* InGaZnO4 in a low-density amorphous state at 5.24 g/cm³, O atom (bonded to 1 In and 2 Zn; to 1 In, 1 Ga and 1 Zn without the defect; 2.51 Å from the defect) at an O vacancy (charge +2; the missing O was bonded to 1 In and 3 Zn; nearest metals In at 2.2 Å, Zn at 2.3 Å, Zn at 2.4 Å, Zn at 2.5 Å and Ga at 3.6 Å): DFT-r2SCAN (remark: not checked against measurements; a learned potential made the glass; includes a lasting rearrangement of the glass; without the cell's charged background, about 0.2 eV higher per unit of positive charge; with the core hole its sign may differ) initial-state O 1s binding-energy shift (relative to its element's mean in the defect-free film) -0.16 eV, initial-state O 1s binding-energy shift (relative to the same atom without the defect) 0.39 eV